DFT results

a-Al2O3 with a PtY metal gate; r2SCAN (remark: a learned potential made the glass); work function of the parted electrode 2.90 eV; unrelaxed work of separation 2.66 J/m²
a-Al2O3 with a BaZr metal gate; r2SCAN (remark: a learned potential made the glass); work function of the parted electrode 2.29 eV; unrelaxed work of separation 2.34 J/m²
a-ZrO2 with a Mo3Ga metal gate; r2SCAN (remark: a learned potential made the glass); work function of the parted electrode 4.15 eV; unrelaxed work of separation 1.81 J/m²
Pd3Co on amorphous ZrO2; r2SCAN (remark: a learned potential made the glass); work function of the parted electrode 4.80 eV; unrelaxed work of separation 1.30 J/m²
a-HfO2 with a MoZr metal gate; r2SCAN (remark: a learned potential made the glass); work function of the parted electrode 3.50 eV; unrelaxed work of separation 3.09 J/m²
a-ZrO2 with a MoRh metal gate; r2SCAN (remark: a learned potential made the glass); work function of the parted electrode 4.29 eV; unrelaxed work of separation 2.64 J/m²
AuPd on amorphous HfO2; r2SCAN (remark: a learned potential made the glass); work function of the parted electrode 5.03 eV; unrelaxed work of separation 0.945 J/m²
a-Al2O3 with a Mo3Hf metal gate; r2SCAN (remark: a learned potential made the glass); work function of the parted electrode 3.66 eV; unrelaxed work of separation 2.87 J/m²
a-HfO2 with a CdNi metal gate; r2SCAN (remark: a learned potential made the glass); work function of the parted electrode 3.93 eV; unrelaxed work of separation 0.696 J/m²
InTi on amorphous HfSiO4; r2SCAN (remark: a learned potential made the glass); work function of the parted electrode 3.97 eV; unrelaxed work of separation 0.760 J/m²
a-Al2O3 with a Zr3W metal gate; r2SCAN (remark: a learned potential made the glass); work function of the parted electrode 3.34 eV; unrelaxed work of separation 3.74 J/m²
Ru3Co on amorphous ZrO2; r2SCAN (remark: a learned potential made the glass); work function of the parted electrode 4.56 eV; unrelaxed work of separation 2.13 J/m²
Ag on amorphous HfSiO4; r2SCAN (remark: a learned potential made the glass); work function of the parted electrode 4.00 eV; unrelaxed work of separation 0.303 J/m²
a-ZrO2 with a Pt3Ir metal gate; r2SCAN (remark: a learned potential made the glass); work function of the parted electrode 5.33 eV; unrelaxed work of separation 1.57 J/m²
a-HfO2 with a Be3Ru metal gate; r2SCAN (remark: a learned potential made the glass); work function of the parted electrode 4.01 eV; unrelaxed work of separation 3.53 J/m²
a-Al2O3 with a BiPt metal gate; r2SCAN (remark: a learned potential made the glass); work function of the parted electrode 3.87 eV; unrelaxed work of separation 0.153 J/m²